{"compound": "Al1 Bi1 La1 O6 Sc1", "space_group": "No. 146", "method": "r2SCANh", "remark": "doubtful: it includes the strain energy of another functional's geometry", "energy of mixing from Sc2BiAlO6 and La2BiAlO6 in the R3 structure [meV/atom]": 51.04}